Simulation summary

Compound	Symmetry	Functional	Remark	Result	expt.
AgAlSTe	I2_12_12_1, orthorhombic	PBEsol	doubtful	mean electronic relative permittivity 7.741; long-wavelength refractive index (mean over directions) 2.782	-
scandium selenide (Sc2Se3)	R-3c, rhombohedral	PBEsol	doubtful	mean electronic relative permittivity 10.78; long-wavelength refractive index (mean over directions) 3.283	-
potassium niobium oxide (KNbO3)	R-3, rhombohedral	r²SCAN	-	mean electronic relative permittivity 3.588; long-wavelength refractive index (mean over directions) 1.894; birefringence (extraordinary less ordinary index) -0.322	KNbO3 (Amm2): electronic permittivity 4.5 (single crystal, at 1060 nm, square of refractive index at 1.06 um), refractive index 2.2 (single crystal, at 633 nm); KNbO3 (orthorhombic, Amm2): size of the birefringence 0.1789 (single crystal, at 532 nm)
KLiZnTe2	P3m1	LDA+U	doubtful	mean electronic relative permittivity 6.351; long-wavelength refractive index (mean over directions) 2.520	-
strontium palladium oxide (Sr2PdO4)	Cmmm, orthorhombic	LDA	doubtful	mean electronic relative permittivity 4.800; long-wavelength refractive index (mean over directions) 2.191	-
rubidium palladium arsenide (Rb2PdAs2)	Cmcm, orthorhombic	r²SCAN	doubtful	mean electronic relative permittivity 6.757; long-wavelength refractive index (mean over directions) 2.599	-
magnesium zinc tungsten oxide (MgZn3W4O16)	P2, monoclinic	r2SCAN+D3(BJ)-ATM	-	mean electronic relative permittivity 4.697; long-wavelength refractive index (mean over directions) 2.167	-
cubic SrCl2	-	LDA	-	mean electronic relative permittivity 3.064; long-wavelength refractive index (mean over directions) 1.750; birefringence (extraordinary less ordinary index) 0.000	electronic permittivity 2.72 (fluorite), refractive index 1.65 (at 589 nm)